Calculated properties

compound  symmetry  functional  remark  ω_max(Γ) [cm^-1]
Al3BN3P  P3m1  DFT (PBEsol)  without LO-TO splitting  909